First-principles data

formula & space group & case & method & remark & result & measured \\
\hline
Ba2H3NSe6 & P-62m & - & r2SCAN & - & theoretical bandgap energy 0.38 eV & - \\
W$_{3}$HfSi$_{5}$ & Cm, no. 8 & - & MACE-MPA-0 (machine-learned potential) & - & V/N 14.8 Å³ per atom & - \\
PrN & Fm-3m & - & LDA+SOC & - & net spin moment 0.89 μB per atom & - \\
Ti$_{2}$CO$_{2}$ & I-4m2, no. 119 & at 8 GPa & PBE & without LO-TO splitting & maximum zone-center phonon frequency (no LO-TO splitting) 729 cm-1 & - \\
PtNi$_{3}$Ge$_{4}$ & Pm, no. 6 & +1% biaxial strain in the (100) plane & PW91 & - & theoretical bandgap energy 0.00 eV & - \\
CdHfMoO$_{6}$ & P312, no. 149 & - & PET-MAD-S 1.6 (machine-learned potential) & - & G$_{Hill}$ 45.85 GPa; aggregate Young's modulus Y (VRH) 122.7 GPa; c$_{11}$ 270.7 GPa; c$_{12}$ 156.1 GPa; c$_{13}$ 73.47 GPa; c$_{33}$ 124.1 GPa & - \\
MgBeSe$_{4}$ & P2$_{1}$/c, no. 14 & - & PBE & - & harmonic average of the effective mass of holes over crystal directions 0.373 m_0 & - \\
Ga3AlSb4 & Cm & +2.4% biaxial strain in the (001) plane & PBEsol & - & a 14.71 Å; unit-cell parameter b 4.439 Å; c-axis lattice parameter 7.396 Å; volumetric mass density 5.070 g/cm^3; mean nearest-neighbor separation 2.667 Å; shortest Sb–neighbor distance in the first coordination shell 2.660 Å & - \\
BAl$_{3}$As$_{4}$ & Amm2, no. 38 & +3% biaxial strain in the (100) plane, other dimensions held & HSE06@PBE & - & theoretical bandgap energy 0.90 eV & - \\
NbPBr & P-6m2, no. 187 & on the lattice of NbPCl & PBE+D3(BJ) & - & mean nearest-neighbor separation 2.559 Å; mean Br-site bond distance (CN = 3) 2.618 Å & - \\
ordered Sn$_{0.5}$Ge$_{0.5}$Sb$_{2}$Te$_{4}$ & Cm, no. 8 & +2.4% biaxial strain in the (001) plane, other dimensions held & PBEsol & - & mean nearest-neighbor separation 2.884 Å; shortest Sn–neighbor distance in the first coordination shell 2.891 Å; first-shell Sn bond distance (max.) 3.473 Å & - \\
LuAlO3 & R-3c & - & PBE & - & a 5.254 Å; c-axis lattice parameter 12.61 Å; volumetric mass density 8.264 g/cm^3; mean nearest-neighbor separation 1.955 Å; minimum distance from Al to any other atom 1.901 Å & LuAlO3 (Pnma): density = 8.4 g/cm³ (298 K, Ce-activated) \\
Fe$_{4}$Co$_{3}$Ni & Im-3m, no. 229 & - & EAM (force field) & - & V/N 11.4 Å³ per atom & - \\
Ga$_{4}$N & P-43m, no. 215 & - & LDA & - & mean density of states in a window of roughly ±0.2 eV centred on E$_{F}$ 0.473 states/eV per atom & - \\
ordered Sn$_{0.25}$Ge$_{0.75}$ & P6$_{3}$mc, no. 186 & -3% uniaxial strain along [0001] & GFN1-xTB (tight binding) & - & V/N 25.8 Å³ per atom & - \\
Sc2GaAlO6 & Cm & - & HSE06 & - & theoretical minimum vertical band gap 4.663 eV & - \\